With r2SCAN+U+rVV10, we obtain for BiCrGeO₅ (space group P2₁2₁2₁, no. 19) (remark: the magnetic order is undecided) a net magnetic moment μ of 0.38 μB/atom. Calculations on F₆NbY (space group R3, no. 146) with r2SCAN meta-GGA yield a V/N of 13.2 Å3/atom. With r2SCAN+rVV10, we obtain for BiInSeTe (space group R3̄m, no. 166) a V/N of 30.3 Å3/atom. Calculations on CuMn2Te2 (space group P4mm) with r2SCAN meta-GGA yield a V/N of 22.3 Å3/atom. With r2SCAN+U+rVV10, we obtain for Ca3Cu8O11 (space group Pmmn) a formation energy per atom of -1.46 eV per atom. With HSE06 hybrid DFT, we obtain for Li₂C₂O₄·8H₂O (space group P1̄, no. 2) a computed Eg^dir of 5.38 eV. Calculations on ZnIrAsO5 (space group Pnnm) with the learned potential PET-MAD, at its own relaxed structure and not DFT's yield a volume after relaxation with a machine learning potential of 12.99 Å3/atom, a MLIP formation energy (MLIP-relaxed structures) of -1.146 eV per atom and a ΔE_MLIP vs. competing phases (all phases MLIP-relaxed) of 139 meV atom⁻¹. With r2SCAN+U+rVV10, we obtain for CsFeI₃ (space group C2/c, no. 15) a modulus of rigidity of 6 GPa and a Young's modulus (Y) of 16 GPa. With r2SCAN+rVV10, we obtain for Cu₃PdSbSe₅ (space group Pma2, no. 28) a formation energy per atom of -0.26 eV per atom. Calculations on CoMn₂Zn (space group P4₂/mnm, no. 136) with r2SCAN meta-GGA yield a calculated density of 7.52 g/cm3, a ΔE vs. competing phases of 94 meV atom⁻¹, a cohesive energy Ec of 3.26 eV per atom and a DOS at the Fermi level of 0.50 per eV per atom. With r2SCAN meta-GGA, we obtain for O₆RhWY (space group P2₁2₁2₁, no. 19) a formation energy per atom of -2.36 eV per atom. Calculations on AlCa₃Cu₃Nd₃O₁₂ (space group P4/nmm, no. 129) with r2SCAN meta-GGA (remark: 4f moments left out) yield a net magnetic moment μ of 0.00 μB/atom.